First-principles data

Compound  Case  Theory  Remark  Bader charge of the attacked Ga [e]  Bader charge of the leaving O [e]  Bader charge of the molecule's N [e]  Bader charge of the transferred H [e]
Ga2O3 in the amorphous state  reaction Ga-O + NH3 → Ga-NH2 + H-O of one molecule with one Ga-O bond, in the activated complex formed at one typical 1.88 Å bond, where the attacked Ga has 4 O ligands and the departing O binds 3 Ga at 123° and 136° to that bond  r²SCAN+rVV10  a learned potential made the glass; other bonds change too; the attacked bond doesn't fully break  1.95  -1.31  -1.40  0.54